Np3PaRb4Te8 (R-3m, rhombohedral) by r²SCAN+rVV10 => Pa atomic magnetic moment μ(Pa) 1.42 μ_B, Np atomic magnetic moment μ(Np) 3.90 μ_B
ThWO4(TeO3) (P21/c) by r²SCAN with spin–orbit coupling => VB spin splitting 0.00 meV, spin-splitting coefficient αVB 0.00 eV Å, spin splitting ΔCB 0.00 meV, SOC-induced spin-splitting parameter α (conduction band) 0.00 eV Å
Au3Ba4 (R-3m, rhombohedral) by DFT (r2SCAN) => ε1 at 633 nm -5.2, Im(ε) at 633 nm 5.4
Zn4Ag3Co (P4/mmm, tetragonal) by DFT (r2SCAN) => mean Bader basin volume V_Bader of Co 12.7 Å3, mean Bader basin volume V_Bader of Ag 17.6 Å3, mean Bader basin volume V_Bader of Zn 12.9 Å3
ZnCaSrSbP (Cmc2_1, orthorhombic) by r²SCAN+rVV10 shifted to the HSE06 gap => a-axis refractive index at 589 nm 3.93, refractive index for 589 nm light polarised parallel to the b-axis 3.54, refractive index n in the crystallographic c direction at λ = 589 nm 3.58
C14 Laves phase Ag2K by DFT (r2SCAN) (remark: metallic, and in good metals electrons carry most of the heat) => bulk/shear modulus ratio 2.20, longitudinal elastic wave velocity (vl) 3.23 km/s, shear wave velocity 1.72 km/s, average sound velocity 1.92 km/s, Debye characteristic temperature 198 K, minimum lattice thermal conductivity κ_min 0.45 W m-1 K-1
ThH2Se (Pmmn, orthorhombic) by DFT (r2SCAN) => electron effective mass me* along the a direction 0.31 m_0, electron m* (∥ b) 1.0 m_0, electron effective mass along the c axis 5.1 m_0
Zn3PdCa2Ge4 (P-4m2, tetragonal) by DFT (r2SCAN) => Ca 3d contribution to N(EF) in states per eV per Ca atom 0.26, Pd 4d contribution to N(EF) in states per eV per Pd atom 0.40, Zn 3d contribution to N(EF) in states per eV per Zn atom 0.017, Ge 4s contribution to N(EF) in states per eV per Ge atom 0.049, Ge 4p contribution to N(EF) in states per eV per Ge atom 0.47
PtCu2Er2Ba3O10 (C2/m, monoclinic) by DFT (r2SCAN) => 44 component of the elastic stiffness tensor in Voigt notation 55.4 GPa, 55 component of the elastic stiffness tensor in Voigt notation 65.0 GPa, 66 component of the elastic stiffness tensor in Voigt notation 43.3 GPa, 15 component of the elastic stiffness tensor in Voigt notation -24.7 GPa, 25 component of the elastic stiffness tensor in Voigt notation 2.4 GPa, 35 component of the elastic stiffness tensor in Voigt notation -3.0 GPa
Co3O5F (P2/m, monoclinic) by r²SCAN+U => density of states at the Fermi energy 0.26 per eV per atom
K3LaP2O8 (P2_1/m, monoclinic) by r²SCAN with spin–orbit coupling => VB spin splitting 0.00 meV, spin-splitting coefficient αVB 0.00 eV Å, spin splitting ΔCB 0.00 meV, SOC-induced spin-splitting parameter α (conduction band) 0.00 eV Å
BaSi6 (Cmcm, orthorhombic) by DFT (r2SCAN) => imaginary part of the dielectric constant due to interband transitions at 0.5 eV 31, imaginary part of the dielectric constant due to interband transitions at 0.75 eV 23, imaginary part of the dielectric constant due to interband transitions at 1 eV 13, imaginary part of the dielectric constant due to interband transitions at 1.25 eV 8.2, imaginary part of the dielectric constant due to interband transitions at 1.5 eV 8.6, imaginary part of the dielectric constant due to interband transitions at 2 eV 9.9
PuCdCl6 (C2/m, monoclinic) by r²SCAN+rVV10 => mean Bader basin volume V_Bader of Cd 15.7 Å3, mean Bader basin volume V_Bader of Pu 18.0 Å3, mean Bader basin volume V_Bader of Cl 30.8 Å3
CrMnInC (P-3m1) by DFT (r2SCAN) => In 5p electron count per atom (filled states) 2.3, EF-referenced center of mass of the occupied In 5p partial DOS -3.67 eV, C 2p electron count per atom (filled states) 3.4, EF-referenced center of mass of the occupied C 2p partial DOS -4.85 eV
C3H5N5 (P2_1/c, monoclinic) by r²SCAN+rVV10 => C 2p electron count per atom (filled states) 2.6, centre of gravity of the occupied C 2p states with respect to the top of the valence band -5.83 eV, H 1s electron count per atom (filled states) 0.7, centre of gravity of the occupied H 1s states with respect to the top of the valence band -6.20 eV, N 2p electron count per atom (filled states) 3.3, centre of gravity of the occupied N 2p states with respect to the top of the valence band -4.80 eV
SrGeWO6 (P312, trigonal) by DFT (r2SCAN) => pressure coefficient of the band gap dE_g/dP 9.8 meV/GPa, computed dE_g/d ln V -0.96 eV, computed direct band gap deformation potential ∂Eg,dir/∂ln V -0.18 eV, bulk modulus (K) 98.6 GPa